DFT-PBEsol run on Sr2NI in P63/mmc, at 0.5 GPa finished: calculated smallest direct gap = 1.926 eV